Calculated properties

Q: What does r²SCAN+rVV10 give for a short-circuited CoAl(110)/wurtzite ZnO(0001)/CoAl(110) capacitor (8 cation planes thick, CsCl-type CoAl strained to fit the film, single domain, at the interface that the polarization points away from) (remark: not checked against measurements; an interface reacted)?
A: The areal density of contacts from the film's O to the electrode's Al is 13.3 per nm², the shortest length of contacts from the film's O to the electrode's Al is 1.81 Å, the mean length of contacts from the film's O to the electrode's Al is 1.87 Å, the areal density of contacts from the film's O to the electrode's Co is 8.9 per nm², the shortest length of contacts from the film's O to the electrode's Co is 1.93 Å and the mean length of contacts from the film's O to the electrode's Co is 2.02 Å.